| crystal | symmetry | method | bulk modulus B<sub>0</sub> [GPa] |
|---|---|---|---|
| RbK2TaO8 | No. 82 | MACE-MPA-0 (machine-learned potential) | 32 |
| MgCdZn4S4Se2 | C222 | PET-OMat-S (machine-learned potential) | 59 |